According to r2SCAN ΔSCF on r2SCAN+rVV10 geometries, a surface Ti atom (bonded to 6 O; 1.6 Å below the adsorbate-free surface's top heavy atom) beside intact adsorbed HfCl4 on hydroxylated anatase TiO₂(001) surface (4.7 terminal OH/nm²) (areal coverage of 0.78 per square nanometer) (remark: its lab check passed, but had no case like this; the real surface's full reconstruction is left out; less sure, as electrons probably drifted into a level that the hole pulls down; less sure for a transition metal in a compound) has a Ti 2p3/2 core-level shift with respect to the substrate line of 0.20 eV and a final-state (screening) contribution to the Ti 2p3/2 binding energy shift from the substrate line of -0.01 eV.

According to r2SCAN ΔSCF on r2SCAN+rVV10 geometries, a Ti atom (in C6H18N3Ti; bonded to 3 N, and to 3 N of the surface) of the adsorbed product of the step N-Ti(NEtMe)3* + NH3 → N-Ti(NH2)(NEtMe)2* + HNEtMe (earlier: Ti(NEtMe)4 binds at N-H and loses NEtMe as HNEtMe) on (111) surface of TiN with a full NH overlayer where the next nitrogen layer would lie (areal coverage of 1.08 per square nanometer) (remark: its lab check passed, but had no case like this; an idealized termination; the product may have lower forms; less sure for a transition metal in a compound) has a Ti 2p3/2 core-level shift with respect to the substrate line of 1.09 eV, a Ti 2p3/2 CLS in the initial-state approximation, relative to the substrate peak of 0.53 eV and a final-state (screening) contribution to the Ti 2p3/2 binding energy shift from the substrate line of 0.56 eV.

At the r2SCAN ΔSCF on r2SCAN+rVV10 geometries level, a Ti atom (bonded to 4 O, and to Si of the surface) of intact adsorbed Ti(OiPr)4 on pristine (010) facet of Pnma NiSi (smallest lattice constant b) (areal coverage of 0.44 per square nanometer) (remark: not checked against measurements; the thin slab distorts; the surface is metastable, as it has a lower form; partly dissociated, with a bond stretched by over 18%; less sure for a transition metal in a compound) shows a core-level Ti 2p3/2 binding-energy shift (relative to Ti bonded to 4 O in gaseous Ti(OiPr)4, after adding the adsorbate-free surface's work function) of -1.81 eV, an initial-state part of the Ti 2p3/2 shift (relative to Ti bonded to 4 O in gaseous Ti(OiPr)4, after adding the adsorbate-free surface's work function) of 1.93 eV and a final-state (screening) part of the Ti 2p3/2 shift (relative to Ti bonded to 4 O in gaseous Ti(OiPr)4, after adding the adsorbate-free surface's work function) of -3.74 eV.